DFT results

1. Mg$_3$Y$_3$PdAgAl (P$\bar{6}$): r2SCAN meta-GGA lattice constant a 7.874 Å, c 3.849 Å, ρ 4.667 g/cm3, average nearest-neighbor distance ⟨d$_{NN}$⟩ 2.869 Å, average distance between Pd and its 9 nearest neighbours 2.976 Å
2. wolframite-type ScTaO$_4$, copper-for-scandium substitution, 1 of 4 replaced: HSE06 hybrid DFT lattice constant a 4.746 Å, cell length b 5.649 Å, c 5.079 Å, average distance from the dopant site to its 6 nearest neighbors 2.023 Å, ΔV/V (per-atom volumes) -2.344 %